Simulation summary

Ba4SrPbN2Bi2 (Cmmm) by HSE06 => volume 31.8 Å³/atom
Sr-Li-Sn compound SrLiSn (P-6m2) by PBEsol => volume 27.5 Å³/atom
Sr2TeSe2 (I4/mmm), at 1 GPa by AM05 => volume 29.4 Å³/atom
Ca-Zn-Cd-Sn compound Ca8Zn6CdSn (Cmmm) by r²SCAN => volume 25.4 Å³/atom